- MnCu5 (Cmmm): MS-B86bl magnetic moment 0.7 μB per atom
- orthorhombic PrNiB2 (Amm2, no. 38), at the lattice parameters of PrNiC2: GGA-PBEsol magnetic moment 0.4 μB per atom
- monoclinic MoTlOCl4 (C2, no. 5), (100) biaxial strain, ε = +0.75%: r2SCAN+rVV10 magnetic moment 0.1 μB per atom
- triclinic Cs3CuF6 (P-1, no. 2), at p = 4 GPa: LDA+U magnetic moment 0.2 μB per atom